{"compound": "SiHF2 adsorbed on Rh(100)", "method": "rev-vdW-DF2", "remark": "this method missed its lab check", "E_f [HF(g)/SiH₄(g)/H₂(g) reference] [eV]": -3.61}
{"compound": "CHOH/Ir(111) with 3.1 acac nm⁻² preadsorbed", "system": "1.61 nm² cell, acac: acetylacetonate", "method": "RPBE//rev-vdW-DF2", "remark": "the same calculation in rev-vdW-DF2 missed its lab check on clean surfaces; the layer rearranges into a lower form than its reference; the layer has a lower arrangement that the search missed; the search may have missed a lower arrangement of the layer", "E_f [CH₄(g)/H₂O(g)/H₂(g) reference] [eV]": 2.99}
{"compound": "single H atom on the (100) facet of CoSi terminated by both Co and Si, precovered with 17.9 H per square nanometre", "system": "in-plane cell area 1.17 nm²", "method": "RPBE//rev-vdW-DF2", "remark": "the same calculation in rev-vdW-DF2 missed its lab check on clean surfaces", "formation energy w.r.t. H₂ gas [eV]": 0.13, "ΔΔE_ads vs. clean surface (positive = weaker binding) [eV]": 0.24}
{"compound": "In_i point defect near the interface of a-HfO₂ on a-In₃GaZn₂O₈", "system": "2.3 Å into the amorphous In3GaZn2O8 from interface 1, bonded to 5 O at charge +3, bonded to 1 In + 4 O at charge +1, Fermi level at the VBM of amorphous In3GaZn2O8, against tetragonal In", "method": "HISS", "remark": "one site in one model; includes a wider rearrangement of the stack; a hybrid's energy for a metal is a doubtful reference; not checked against measurements", "E_f (q = +3) [eV]": -7.46, "E_f (q = +1) [eV]": -1.54}
{"compound": "SiH3 adsorbed on Ru/Si-terminated CsCl-type RuSi(110) precovered with 3.1 PF3 per nm²", "system": "in-plane cell area 0.97 nm²", "method": "RPBE//rev-vdW-DF2", "remark": "the same calculation in rev-vdW-DF2 missed its lab check on clean surfaces", "formation energy referenced to gas-phase SiH₄ and H₂ [eV]": -0.51, "ΔΔE_ads vs. clean surface (positive = weaker binding) [eV]": 0.31}
{"compound": "CH₂ surface species on a NiAl(100) slab with aluminum termination", "method": "optB88-vdW//rev-vdW-DF2", "remark": "the same calculation in rev-vdW-DF2 missed its lab check", "formation energy referenced to gas-phase CH₄ and H₂ [eV]": -0.01}
{"compound": "Ga_i point defect near the interface of a-Al₂O₃ on a-InGa₃Zn₂O₈", "system": "6.7 Å into the amorphous InGa3Zn2O8 from interface 1, bonded to 5 O at charge +3, Fermi level at the VBM of amorphous InGa3Zn2O8, against α-Ga", "method": "r2SCAN", "remark": "one site in one model; includes a wider rearrangement of the stack; the defect moves or rebonds away from this site; not converged with the cell's size; not checked against measurements", "E_f (q = +3) [eV]": -5.77}
{"compound": "an O vacancy near the interface of amorphous Al2O3 on monolayer WSe2", "system": "5.8 Å into the amorphous Al2O3 from interface 1, at a site bonded to 4 Al, Fermi level at the VBM of monolayer WSe2, against O2 molecules", "method": "HISS", "remark": "one site in one model; an unsure charge correction; a lower structure may be missing; not checked against measurements", "E_f (q = +2) [eV]": 2.43}
{"compound": "interstitial H near the HfO₂/In-terminated InP(001) interface", "system": "6.2 Å into the InP from interface 2, the lower cation-terminated (001) face of InP against HfO2, bonded to 1 P at charge +1, bonded to 1 In at charge -1, Fermi level at the VBM of InP, against H2 molecules", "method": "HISS", "remark": "one site in one model; its depth differs with its charge; not checked against measurements", "E_f (q = +1) [eV]": -0.20, "E_f (q = -1) [eV]": 2.91}
{"compound": "adsorbed Al(C₂H₅) on the Al/Cu-terminated (001) facet of the η2 phase of CuAl (lattice parameters a > c > b)", "method": "r2SCAN+rVV10//rev-vdW-DF2", "remark": "the same calculation in rev-vdW-DF2 missed its lab check", "E_f [reference phases: Al(s), CH₄(g), H₂(g)] [eV]": 1.33}
{"compound": "SiHCH3 adsorbed on Si/Ti-terminated Ti5Si3(0001)", "method": "r2SCAN+rVV10//rev-vdW-DF2", "remark": "the same calculation in rev-vdW-DF2 missed its lab check; run without spin, with rev-vdW-DF2's change with spin added; the program warned about an electronic state", "E_f [CH₄(g)/SiH₄(g)/H₂(g) reference] [eV]": -1.16}
{"compound": "O interstitial near the interfaces of HfO₂ on SiO₂ on Si(110)", "system": "1.1 Å into the amorphous SiO2 from interface 1, the upper (110) face of Si against SiO2, bonded to 2 Si at charge 0, bonded to 2 Si at charge -2, Fermi level at the VBM of Si, against O2 molecules", "method": "HISS", "remark": "one site in one model; the defect moves or rebonds away from this site; not checked against measurements", "E_f (q = 0) [eV]": -4.42}
{"compound": "CHCHCCHCHCHC on (010)-oriented NiSi with a mixed Ni/Si terminating layer (crystal axes chosen so that b < a < c)", "method": "RPBE//rev-vdW-DF2", "remark": "the same calculation in rev-vdW-DF2 missed its lab check; the surface itself rearranges", "formation energy referenced to gas-phase CH₄ and H₂ [eV]": 8.87}
{"compound": "Cl_i in a-In-Ga-O (In:Ga = 1:2)", "system": "at a site where it rests at charge -1 as a chloride ion, with Cl bonded to Ga at 2.18 Å, Fermi level at the conduction band minimum, against ½Cl2", "method": "HSE06 (relaxed in HSE06)", "remark": "a learned potential made the glass; not checked against measurements; one site in one model; includes a lasting rearrangement of the glass", "E_f (q = -1) [eV]": -0.67}
{"compound": "O-vacancy defect near the interface of an amorphous La₂O₃ film on amorphous HfO₂", "system": "with the Fermi level at the a-La₂O₃ VBM and O₂ molecules as reference state, 5.2 Å into a-HfO₂ from interface 2, 3 hafnium neighbors", "method": "r2SCAN", "remark": "one site in one model; not converged with the cell's size; not checked against measurements", "E_f (q = 0) [eV]": 6.55}
{"compound": "cyclo[CH2CHCHCHCHCH] adsorbed on Ru(0001) precovered with 3.9 CO per nm²", "system": "in-plane cell area 1.02 nm²", "method": "r2SCAN+rVV10//rev-vdW-DF2", "remark": "the same calculation in rev-vdW-DF2 missed its lab check on clean surfaces", "formation energy referenced to gas-phase CH₄ and H₂ [eV]": 4.44, "ΔΔE_ads vs. clean surface (positive = weaker binding) [eV]": 0.03}
{"compound": "atomic H adsorbed on Si-terminated NbSi2(10-12) precovered with 9.1 Cl per nm²", "system": "1.53 nm² cell", "method": "RPBE//rev-vdW-DF2", "remark": "the same calculation in rev-vdW-DF2 missed its lab check on clean surfaces; the surface itself rearranges; the layer rearranges into a lower form than its reference; the layer has a lower arrangement that the search missed; the search may have missed a lower arrangement of the layer; may include a further rebuilding of the surface", "formation energy w.r.t. H₂ gas [eV]": -0.08, "ΔΔE_ads vs. clean surface (positive = weaker binding) [eV]": 0.23}
{"compound": "Al/Ru-terminated RuAl(110) with adsorbed HCO", "method": "r2SCAN+rVV10//rev-vdW-DF2", "remark": "the same calculation in rev-vdW-DF2 missed its lab check; the slab's lower magnetic state isn't used", "E_f [CH₄(g)/H₂O(g)/H₂(g) reference] [eV]": 0.76}
{"compound": "interstitially incorporated C close to where the SiO₂ film meets the 4H-SiC(11̄00) substrate", "system": "1.1 Å into the amorphous SiO2 from interface 1, bonded to 1 C + 1 O at charge +2, bonded to 1 O at charge -2, Fermi level at the VBM of 4H-SiC, against graphite", "method": "HSE06", "remark": "one site in one model; includes a wider rearrangement of the stack; its rebonding leaves an atom further out short of a bond; not checked against measurements", "E_f (q = +1) [eV]": -0.27, "E_f (q = 0) [eV]": 1.23, "E_f (q = -1) [eV]": 4.00, "E_f (q = -2) [eV]": 7.48}
{"compound": "SiCl₂N(CH₃)₂ surface species on a Mo₅Si₃(110) slab with silicon termination", "method": "optB88-vdW//rev-vdW-DF2", "remark": "the same calculation in rev-vdW-DF2 missed its lab check", "formation energy against CH₄(g), NH₃(g), SiH₄(g), HCl(g) and H₂(g) [eV]": -1.83}
{"compound": "atomic Al adsorbed on Al-terminated θ-CuAl2(001) precovered with 8.2 F per nm²", "system": "in-plane cell area 1.83 nm²", "method": "rev-vdW-DF2", "remark": "this method missed its lab check on clean surfaces; the surface itself rearranges; may include a further rebuilding of the surface", "E_f vs. bulk Al [eV]": 0.47}
{"compound": "IrSi", "space_group": "Pnma", "system": "neutral Si vacancy", "method": "RPBE on r2SCAN geometries", "remark": "not checked against measurements", "defect formation energy with the Si chemical potential set to bulk Si [eV]": 3.24}
{"compound": "Al vacancy near the interface of Al₀.₂₅Ga₀.₇₅N strained in-plane to the GaN(0001) lattice", "system": "1.6 Å into the Al0.25Ga0.75N from interface 1, the Ga face, (0001), of GaN against Al0.25Ga0.75N, at a site bonded to 4 N, Fermi level at the VBM of GaN, against fcc Al", "method": "r2SCAN", "remark": "one site in one model; a broken-symmetry spin state; not checked against measurements", "E_f (q = +1) [eV]": 9.30}
{"compound": "atomic H on Si-terminated CoSi₂(111) with 6.1 H per nm² preadsorbed", "system": "in-plane cell area 1.49 nm²", "method": "optB88-vdW//rev-vdW-DF2", "remark": "the same calculation in rev-vdW-DF2 missed its lab check on clean surfaces", "formation energy w.r.t. H₂ gas [eV]": -0.29}